TlCd2AgSe4 in #121 by sX-LDA => theoretical band gap 0.67 eV